Computed values

3C-SiC (F-43m), nickel in an interstitial position, 1 × 10²⁰ neutral defects per cubic centimeter
functional: PBEsol (partly with r2SCAN force constants) + T-matrix and Boltzmann transport
remark: the same calculation in r2SCAN missed its lab check; may not be converged in the phonon mesh
κL (300 K, massless defect, IFC perturbation only): 336 W/(m K)